Simulation summary

- Ba3Sn2 (P4/mbm), (100) surface: r2SCAN+rVV10 surface energy γ 0.60 J/m^2
- CuGe$_{12}$Si$_{16}$P$_3$ (P1): r2SCAN meta-GGA high-frequency dielectric constant 14.91, min. optical phonon freq. (Γ point) 79 cm^-1, highest zone-centre vibrational frequency including the LO shift 500 cm^-1, maximum eigenvalue of the total (electronic + ionic) static dielectric tensor 15.4
- Na2CdTeS (Ima2): r2SCAN meta-GGA ρ 3.84 g/cm^3, energy relative to competing phases 53 meV atom⁻¹, cohesive energy 2.65 eV/atom
- LaIrGa$_6$ (P4/mmm): r2SCAN meta-GGA volume 18.9 Å^3/atom